First-principles data

compound  system  theory  remark  result
O2 on F- and NH-terminated β-Si3N4(0001) (6.0 and 6.0 per nm², respectively)  coverage 0.67 per nm², intact  r²SCAN+rVV10  not checked against measurements  adsorption energy (negative if bound) -0.17 eV
the aqueous reaction H2O + Ge(OH)3(NH2) → NH3 + Ge(OH)4  undissociated molecules at 1 mol/L in pure water, no explicit solvent  DLPNO-CCSD(T)/CBS//B3LYP-D4 plus ωB97M-V/SMD solvation  checked against only a few measurements  Gibbs energy of reaction at 25 °C -21.3 kJ/mol